Calculated properties

Within r²SCAN+rVV10, ZrVP in Pnma is found to have a shear elastic modulus of 117 GPa and an E of 292 GPa.